rev-vdW-DF2 run on reaction CCHCHCHCHCC* + O* → CCHCHCCHCC* + OH* on the Ru(10-15) surface (remark: this method missed its lab check; the barrier may be far too high, as the path may not begin at the reactant's lowest pose) finished: activation barrier from the separately adsorbed reactants = 1.59 eV
optB88-vdW//rev-vdW-DF2 run on elementary step CHCO* + * → CHC* + O* on Cu(111) (remark: the same calculation in rev-vdW-DF2 missed its lab check) finished: activation barrier from the adsorbed reactant = 2.33 eV
transition-state theory on rev-vdW-DF2//r2SCAN+rVV10 run on otherwise H-covered Ge(001)-2×1, reaction SiH2CH3* → SiH* + CH4(g) (elimination from an adsorbed fragment; the group's CH3 leaves with one of its own H atoms) at the two atoms of one dimer (Ge-SiH2CH3 and Ge-H), 2.56 nm² cell (remark: not checked against measurements) finished: log10 of the rate constant of crossing the barrier in s⁻¹ (from the start of the path, 300 °C) = -9.6, log10 of the rate constant of crossing the barrier in s⁻¹ (from the start of the path, 400 °C) = -6.2, log10 of the rate constant of crossing the barrier in s⁻¹ (from the start of the path, 500 °C) = -3.7
RPBE//r2SCAN+rVV10 run on bare CaO(100), reaction Ca* + Hacac(g) → Ca(acac)* + H* (on O) at a top Ca atom (originally bonded to 5 O), 1.37 nm² cell (remark: not checked against measurements) finished: reaction energy of the ligand's uptake = -1.01 eV
CCSD(T)//ωB97X-D3(BJ) run on gaseous SiHCl2Br, name: bromodichlorosilane finished: vertical ionization energy = 11.30 eV, adiabatic ionization energy = 10.85 eV
LDA run on Hf0.5Zr0.5O2 in the tetragonal P42/nmc phase with 6.25% germanium substitution on the cation sublattice, stress-free, Hf15Zr15Ge2O64 SQS supercell, one configuration (remark: the same calculation in r2SCAN+rVV10 missed its lab check) finished: energy relative to the polar Pca21 phase = -6.4 meV per formula unit
RPBE run on SiO2 (space group P3_121, #152), α-quartz phase, under uniaxial compressive stress along [10-10] (remark: not checked against measurements) finished: ideal compressive strength (first peak of the true stress) = 23.1 GPa, engineering compressive strain at the peak stress = 24 %
HSE06 on r2SCAN geometries run on non-crystalline InGaZnO4 formed by cooling at 270 kelvin per picosecond, O atom (bonded to 2 In and 2 Zn; 3.86 Å from the defect) at an O vacancy (charge +2; the missing O was bonded to 1 In, 1 Ga and 2 Zn; nearest metals In at 2.2 Å, Ga at 2.4 Å, Zn at 2.4 Å, Zn at 2.5 Å and In at 3.6 Å) (remark: such values missed their lab check; a learned potential made the glass; the sign means little, as η is near 1) finished: quadrupole coupling C_Q of ¹⁷O = -3.90 MHz
PBEsol run on Zn4/H-Si(111), with one H on every top Si atom, unreacted with the surface (remark: the same calculation in r2SCAN+rVV10 missed its lab check) finished: energy of the heaped or upright form less the flat-lying form = -0.32 eV
harmonic transition-state theory on r2SCAN+rVV10//rev-vdW-DF2 run on the reaction BO* → B* + O* on Al/Rh-terminated RhAl(110) (remark: the same calculation in rev-vdW-DF2 missed its lab check on barriers) finished: log10 of the forward rate constant in s⁻¹ (200 °C) = -8.1, log10 of the forward rate constant in s⁻¹ (300 °C) = -4.7, log10 of the forward rate constant in s⁻¹ (400 °C) = -2.3, log10 of the backward rate constant in s⁻¹ (300 °C, per site at unit coverages) = 4.6
transition-state theory on optB88-vdW//r2SCAN+rVV10 run on bare C54-phase TiSi2(001), bis(tert-butylimido)bis(dimethylamido)molybdenum adsorbed, surface cell area 1.57 nm² (remark: not checked against measurements; includes a rearrangement of the surface; the adsorbed molecule has a nearly broken bond; the slab has a lower form) finished: Arrhenius activation energy of molecular desorption (250 °C) = 3.54 eV, log10 of the rate constant of molecular desorption in s⁻¹ (150 °C) = -17.6, log10 of the rate constant of molecular desorption in s⁻¹ (250 °C) = -9.5, log10 of the rate constant of molecular desorption in s⁻¹ (350 °C) = -4.0, log10 of the rate constant of molecular desorption in s⁻¹ (450 °C) = -0.1
HSE06 on r2SCAN geometries run on Ge (Fd-3m) with B on 3.12% of the Ge sites (1.4×10²¹ cm⁻³), periodic array of neutral dopants, at the undoped r2SCAN lattice, no spin-orbit coupling, conduction band edge taken at L (remark: not checked against measurements) finished: number of free holes per dopant = 1
rev-vdW-DF2 run on Al(acac)Cl adsorbed on Al/Ir-terminated IrAl(110), acac: acetylacetonate finished: shortest bond from adsorbate Al to surface Ir = 2.48 Å, shortest bond from adsorbate Al to surface Al = 2.74 Å, shortest bond from adsorbate C to surface Ir = 2.22 Å, shortest bond from adsorbate O to surface Al = 1.86 Å, longest C-C bond length within the adsorbate = 1.52 Å, Al-O bond length within the adsorbate = 1.86 Å
PBE0-D3(BJ) run on gaseous BiH2Br finished: dipole moment = 3.07 D, HOMO energy = -7.59 eV, calculated HOMO-LUMO gap = 5.53 eV, zero-point energy = 34.3 kJ/mol, standard entropy at 298 K = 299 J/(mol K), harmonic wavenumber of the strongest infrared band = 1825 cm-1
optB86b-vdW on r2SCAN geometries run on TiN (space group Fm-3m, #225), Au in solid solution, element-rich limits at μ_i = μ_i(pure element) or where a vacancy formation energy reaches zero, other compounds neglected (remark: the same calculation in r2SCAN missed its lab check) finished: equilibrium activation energy of diffusion by N vacancies, from its most stable site (Ti-rich) = 3.40 eV, equilibrium activation energy of diffusion by N vacancies, from its most stable site (N-rich) = 8.68 eV
r2SCAN ΔSCF on r2SCAN+rVV10 geometries run on bare Co(0001), surface Co atom (bonded to 9 Co, and to Cl of the adsorbate; 0.1 Å above the adsorbate-free surface's top heavy atom; one of 7 alike) beside the adsorbed product of the step MoCl4* → MoCl3* + Cl* (earlier: MoCl5 dissociates at its bond to Cl), coverage 1.19 per nm² (remark: its lab check passed, but had no case like this; its calibration, in a metal, may not carry over; the product may have lower forms; about the mean of a spin-split line) finished: core-level Co 2p3/2 binding energy (from the Fermi level, calibrated to one measured line) = 778.25 eV